Calculated properties

| compound | case | method | remark | ⁷³Ge Fermi contact hyperfine interaction [MHz] | ⁷³Ge axial hyperfine parameter b (defined by A∥ = a + 2b) [MHz] |
|---|---|---|---|---|---|
| Ge | C interstitial defect, at the measured lattice, charge +1, spin 1/2, about C2v symmetry, nucleus: Ge with 1 C at 1.95 Å and 3 Ge at 2.43 to 2.55 Å, 1.95 Å from the atom with the most spin, mean of 2 alike | hybrid DFT (HSE06) | the isotropic part lacks core polarization | 10.4 | 0.48 |